formula	system	method	remark	energy of the transition state less that on the clean surface, both relative to the gas [eV]
H₂O* + O* → 2 OH* reaction on iridium (211) predosed to 9.1 O per nm²	1.09 nm² cell	optB88-vdW//rev-vdW-DF2	the same calculation in rev-vdW-DF2 missed its lab check on clean surfaces' barriers; the layer has a lower arrangement that the search missed; the layer rearranges into a higher form than its reference, and a lower one may exist; the search may have missed a lower arrangement of the layer	1.14
CH₃CH₂OH* → CH₃CHOH* + H* step on an Ru(0001) slab with 3.1 Me-amd per nm² already adsorbed	1.59 nm² cell, Me-amd: N,N'-dimethylacetamidinate	RPBE//rev-vdW-DF2	it binds differently on the clean surface; the clean surface's cell may differ in width	1.63
reaction Rh(Me-amd)(CO)2* + H* → Rh(CO)2* + HMe-amd* on Rh(111) precovered with 10.2 H per nm²	1.57 nm² cell, HMe-amd: N,N'-dimethylacetamidine, Me-amd: N,N'-dimethylacetamidinate	optB88-vdW//rev-vdW-DF2	the same calculation in rev-vdW-DF2 missed its lab check on clean surfaces' barriers; the barrier may be far too high, as the path may not begin at the reactant's lowest pose; DFT didn't follow the whole path; the clean surface's cell may differ in width	0.45
O-precovered Mo(321) (10.8 × 10¹⁴ O cm⁻²): H₂* → 2 H*	1.11 nm² cell	rev-vdW-DF2	this method missed its lab check on clean surfaces' barriers; the clean surface's value is doubtful	0.08